## 1T-SnSSe
PBE+D3(BJ) results
electron band mass: 0.32 m₀

## S1 Se1 W1 (space group P-3m1)
DFT (LDA) results
electron band mass: 0.49 m₀

## Mg5 O7 Zn2 (space group C2/m)
PBE+D3 results
electron band mass: 0.31 m₀

## ZnAl2Se4 (space group I-4)
DFT-PBEsol results
electron band mass: 0.19 m₀

## 1T-tin(IV) selenide (space group P-3m1), atomically thin sheet, 5-layer stack
PBE+D3(BJ) results
electron band mass: 0.33 m₀

## Cs2 Na2 O4 Si1 (space group P-1)
DFT-PBE results
electron band mass: 0.42 m₀

## LuAP (space group R3c)
mBJ results
electron band mass: 0.47 m₀

## ordered Ge0.25Sn0.25Si0.5O2 (space group Pmmm)
DFT (LDA) results
electron band mass: 0.33 m₀

## ordered WS1.5Te0.5 (space group Pmc21), atomically thin sheet, 1-layer slab
PBE+D3(BJ) results
remark: doubtful
electron band mass: 0.50 m₀

## ordered Cd0.25Hg0.25Mg0.25Zn0.25Se (space group Aem2)
DFT-r2SCAN results
electron band mass: 0.11 m₀

## Na3SbSe2S2 (space group Fmm2)
AM05 results
electron band mass: 0.76 m₀

## ordered Mg0.75Zn0.25Te0.875Se0.125 (space group Imm2)
optB88-vdW results
electron band mass: 0.27 m₀

## ordered Sc0.4In0.4Al0.2N (space group Imm2)
DFT-PBEsol results
electron band mass: 0.37 m₀

## Al3 As1 P2 (space group Cm)
PBE+D3 results
remark: doubtful
electron band mass: 0.33 m₀

## Al1 As3 Ga1 In1 (space group Imm2)
WC results
electron band mass: 0.04 m₀

## MgTaVO6 (space group Amm2)
PBE+U results
remark: doubtful
electron band mass: 2.61 m₀